compound, space group, case, functional, remark, minimum Ru–Ru nearest-neighbor distance [Å], d_min(Ru–Al) [Å], minimum Al–Al nearest-neighbor distance [Å]
tetragonal Ru2Al3, I4/mmm, "atomic site-swapping disorder, long-range order parameter S = 0.50 (S = 1 fully ordered, S = 0 fully random), ferromagnetic starting moments", DFT (PBEsol), "a cell changed shape, which a film might not allow; relaxed without spin", 2.45, 2.37, 2.51